hexagonal gallium(III) nitride, Li_i-Cd_Ga complex, charge 0, atom: Li with 3 N at 1.95 to 1.97 Å, 5 Ga at 2.35 to 2.39 Å and 1 Cd at 2.40 Å, part of the defect / PBEsol ΔSCF on r2SCAN geometries (remark: such values missed their lab check, which had only other elements) / ΔE_B(Li 1s) relative to Li_Ga (q = -2): 3.20 eV
m-phase HfO2(010) film between TiN(001) contacts, O atom (bonded to 3 Hf at 2.02 to 2.26 Å; 2.4 Å from the defect's centre; 4.5 Å into the monoclinic HfO2(010) from the electrode's outer plane) at an O vacancy (4.4 Å into the monoclinic HfO2(010) from the electrode's outer plane) in a stack / PBEsol ΔSCF on r2SCAN geometries (remark: atoms' shifts narrowly missed their lab check; one small model of the interface; the stack has a lower, rebuilt form; the oxide's binding energies are probably too high) / O 1s XPS peak position in binding energy (E_F = 0, calibrated to one measured peak): 531.08 eV
a-SiO2 with 1.4 free OH/nm², ligand transfer O* + BBr3 → O-BBr2* + Br*, which hands Br to a top Si atom (originally bonded to 4 O), 1.45 nm² surface cell / ωB97M-V//r2SCAN+rVV10 with a CCSD(T) cluster correction (remark: not checked against measurements; one patch of a glass that a learned potential made; the site is in a strained three-membered ring; the surface is metastable, as it has a lower form) / reactant adsorption energy before reaction (negative means binding): -0.56 eV / ΔE from the separated reactants to the product: -1.93 eV
fluorine–oxygen-vacancy complex in the vicinity of the Si(001)–HfO2 interface, a-HfO2 region, 6.5 Å from interface 1 (top face of Si(001) facing HfO2) / HSE06 (remark: one site in one model) / M_tot (spin) for charge state +1: 0.00 Bohr magnetons / d(F–Hf), shortest bond of the F atom, q = +1: 2.152 Å / IAO atomic charge of F for the defect in charge state +1: -0.46 e